Calculated properties

formula  symmetry  case  method  remark  incompressibility [GPa]  measured
tetragonal Y<sub>2</sub>Pt<sub>2</sub>In  P4/mbm  -  SevenNet-0 (machine-learned potential)  -  98  -
CdCuTiSe4  I-4  -  MACE-MPA-0 (machine-learned potential)  doubtful: it relaxed to a cell whose proportions differ from the given one's by over 8%  17  -
monoclinic Sr<sub>2</sub>ZrSnO<sub>6</sub>  C2/m  constrained to the Sr<sub>2</sub>ZrTiO<sub>6</sub> lattice  PBEsol  -  202  -
triclinic W<sub>3</sub>OsS<sub>4</sub>  P-1  -  PBEsol  -  182  -
Nb4Ni3Rh  Pmmm  -  PBEsol  -  218  -
monoclinic Ba<sub>3</sub>Ca<sub>3</sub>CdAu<sub>4</sub>  Cm  -  PET-MAD-S 1.6 (machine-learned potential)  -  34  -
tetragonal SrY<sub>3</sub>Mg<sub>4</sub>  P4/mmm  constrained to the SrCa<sub>3</sub>Mg<sub>4</sub> lattice  PBEsol  -  25  -
orthorhombic ScSi  Pnma  -  r²SCAN  -  107  -
tetragonal MnRu<sub>4</sub>Si<sub>3</sub>  I4/mmm  -  MACE-MPA-0 (machine-learned potential)  -  264  -
ZrNbCoSi2  I-4m2  -  PBEsol  -  168  -
InAl3SbAs3  P3m1  on the lattice of GaAl3SbAs3  PBEsol  -  77  -
α-Fe  -  -  EAM (force field)  -  166  bulk modulus 170 GPa (293 K)
orthorhombic Al<sub>5</sub>B<sub>2</sub>P<sub>5</sub>As<sub>2</sub>  Imm2  -  MACE-MPA-0 (machine-learned potential)  -  92  -
monoclinic Ba<sub>2</sub>BiNbO<sub>6</sub>  C2/m  -  SevenNet-0+D3(BJ) (machine-learned potential)  -  129  -
tetragonal BeAg2HfS4  No. 121  -  r²SCAN  -  69  -
Ti6RhPd  Pm-3  on the lattice of V6RhPd  HSE06  -  294  -
antifluorite Mg2Sn  Fm-3m  -  PET-OMat-S (machine-learned potential)  -  38  bulk modulus 41.3 GPa (Voigt average from measured stiffnesses)
Ca2LaYGa4Si4  C2/m  -  PBEsol  -  64  -
tetragonal MgY<sub>2</sub>Pd<sub>3</sub>  P4/mmm  -  HSE06  -  90  -
fcc Cu  -  -  PET-MAD-S 1.6 (machine-learned potential)  -  132  bulk modulus 140 GPa (fcc)
Rh6ZnPt  Cmmm  -  MACE-MPA-0 (machine-learned potential)  -  246  -
La5TlSe4  I4/m  -  PET-OMat-S (machine-learned potential)  -  58  -
trigonal SrTlO<sub>6</sub>I  P312  -  PBEsol  -  82  -
Hf2PtS6  R-3  on the lattice of Hf2PtSe6  r2SCAN+D3(BJ)  -  15  -